Simulation summary

We ran DFT (r2SCAN) on an In atom (bonded to 5 O; to 4 O without the defect; 3.52 Å from the defect) at interstitial H (charge -1; as a hydroxyl; nearest metals In at 2.6 Å, In at 2.7 Å, In at 2.8 Å, In at 3.5 Å and In at 3.6 Å) in amorphous In2O3 (remark: such values missed their lab check, which had only other elements; a learned potential made the glass; the structure isn't a minimum in HSE06; it may ionize in a larger cell; metals trap two of the electrons, and in HSE06 such forms are almost never as stable as charge +1; includes a lasting rearrangement of the glass; the sign means little, as η is near 1) and found that its quadrupole coupling C_Q of ¹¹⁵In is 224 MHz and its field-gradient asymmetry η is 0.95.